Compound; Symmetry; System; Theory; Computed Eg [eV]
TaZrTiSe6; P3m1; under biaxial strain of -3% in the (0001) plane; HSE06; 0.0
Mg3Pb5S8; R3m; on the lattice of Mg3Cd5S8; PBEsol; 0.3
C24H12B2N4S4; P-1; at 1.5 GPa; r2SCAN+D4; 0.7
In2SeS; P-6m2; -; GW (G0W0@PBE); 1.2
MoTi7; P4/mmm; -; HSE06; 0.0
Ni5TiSc4; P4/mmm; -; r2SCAN; 0.0
NbYPb2O6; C2/m; under biaxial strain of +1.6% in the (001) plane; HSE06; 3.1
Cd4Hg2S3Se3; P3m1; -; evGW0@r2SCAN; 0.8
C24H16F4I2N2; P-1; +2.4% uniaxial strain along [010], other dimensions held; RS-DDH; 5.4
Ag5SbO4S; P4/nmm; -; HSE06; 1.0
GeSiO4; I41md; under biaxial strain of +3% in the (001) plane, other dimensions fixed; r2SCAN0; 5.9
NbZrSe3Te; Pm; under biaxial strain of -3% in the (001) plane; optB88-vdW; 0.0